Simulation summary

Crystal, Symmetry, Case, Functional, Remark, Result
TiNbVN3 (titanium niobium vanadium nitride), Cm, -, DFT-PBEsol, -, intrinsic resistivity at 300 K 32.6 μΩ cm
HfTa3Cr8, P-4m2, -, PET-OMat-S (machine-learned potential), -, compression modulus 233 GPa
YScAl2N4 (yttrium scandium aluminum nitride), C2/m, +1.5% biaxial strain parallel to (001), PET-OMat-S+D3(BJ) (machine-learned potential), -, volume per atom 10.7 A^3/atom
Ta2VB4 (tantalum vanadium boride), Immm, -, PET-OMAD-S (machine-learned potential), -, softest optical mode frequency at q = 0 (negative if unstable) 146.0 cm⁻¹
intermetallic TaMo5Pt2, P-4m2, -, BEEF-vdW, -, volume per atom 16.1 A^3/atom
β-Cu2HgI4, I-42m, +3% uniaxial strain along [001], DFT (LDA), -, strain energy 1.465 meV atom⁻¹; tension-positive uniaxial stress 0.503 GPa
2H-SiC, -, "uniaxial ε_[1-100] = +2.4%, ε⊥ = 0", DFT-r2SCAN, -, strain energy 9.524 meV atom⁻¹; tension-positive uniaxial stress 12.22 GPa
NbSi2 (niobium silicide), Cmcm, +2.4% biaxial strain parallel to (001), DFT-HSE06, -, softest optical mode frequency at q = 0 (negative if unstable) 90.15 cm⁻¹
Ca2PI, R3m, -, PET-OMAD-S (machine-learned potential), -, C44 5.72 GPa; ν (Hill average) 0.322; polycrystalline longitudinal sound velocity 3.863 km/s; polycrystalline shear wave velocity 1.980 km/s; elastic Debye temperature θD 215.0 K
intermetallic Ti2Cr, Cmcm, at p = 8 GPa, DFT-HSE06, -, softest optical mode frequency at q = 0 (negative if unstable) 109.7 cm⁻¹
intermetallic Ta8Zr3Nb, C2/m, -, PET-OMAD-S (machine-learned potential), -, shear modulus (VRH average) 20.38 GPa; Hill-averaged Young's modulus 58.20 GPa; ω_max(Γ) of the simulation cell 166.2 cm⁻¹; Ta2Nb–Ta2Zr mixing energy (I4/mmm endmembers as reference) 13.98 meV atom⁻¹; ν (Hill average) 0.428; polycrystalline longitudinal sound velocity 3.459 km/s
BeGePAs, I212121, -, HSE03, -, conduction-band effective mass 0.33 m₀
intermetallic MgNi2Al, P4/mmm, -, mBEEF, -, volume per atom 12.6 A^3/atom
AuCuGa2Se4 (gold copper gallium selenide), I-42m, -, HISS, -, conduction-band effective mass 0.10 m₀
CsCd4As3 (cesium cadmium arsenide), P4/mmm, -, DFT-PBEsol, -, theoretical minimum vertical band gap 0.153 eV
Ta2Si3C4Ge, I-4m2, -, PET-OMat-S (machine-learned potential), without LO-TO splitting, top zone-centre optical mode 733 cm⁻¹
CuNiCrS4 (copper nickel chromium sulfide), I222, -, DFT-HSE06, doubtful: it includes the strain energy of another functional's geometry, Cu2CrS4–Ni2CrS4 mixing energy (I-42m endmembers as reference) 10.22 meV atom⁻¹
L12 Ni3Pd, Pm-3m, -, TPSS, -, volume per atom 11.7 A^3/atom
PtCl3I, C2/m, "+2.4% biaxial strain in the (001) plane, other dimensions held", r²SCAN+D3(BJ), -, softest optical mode frequency at q = 0 (negative if unstable) 48.56 cm⁻¹
Ba2Sr2SbBr5, Immm, -, revM06, -, theoretical energy band gap 3.22 eV
ordered GeS0.5Se1.5, Pmn21, -, rVV10, -, volume per atom 22.7 A^3/atom
ordered Mg0.2Cd0.8S, R3m, -, DFT (LDA), -, volume per atom 23.9 A^3/atom
In4PSb3, R3m, -3% biaxial strain in the (0001) plane, DFT-PBEsol, without LO-TO splitting, top zone-centre optical mode 300 cm⁻¹
intermetallic YCuSn, P63mc, -, DFT-HSE06, -, average DOS within approximately ±0.2 eV of the Fermi level 0.108 states/eV per atom